Simulation summary

formula; symmetry; theory; screened Coulomb repulsion μ
Bi2TlBa2; No. 71; a calculation of the electrons' pair interaction (RPA screening on LDA's bands); 0.43